near-interface Ga vacancy, Al2SiO5 on (0001) GaN, 3.5 Å into the GaN from interface 1, the Ga face, (0001), of GaN against Al2SiO5, at a site bonded to 4 N | HSE (remark: one site in one model; a metastable level; includes a wider rearrangement of the stack; this method missed its lab check; includes rebonding) | vertical level above valence band of GaN (charge +1 to 0): 3.30 eV | relaxation energy after the vertical transition (charge +1 to 0): 0.99 eV | vertical level above valence band of GaN (charge 0 to +1): 0.18 eV | relaxation energy after the vertical transition (charge 0 to +1): 2.13 eV | mass-weighted displacement ΔQ between the charge states (+1/0): 23.0 amu^½ Å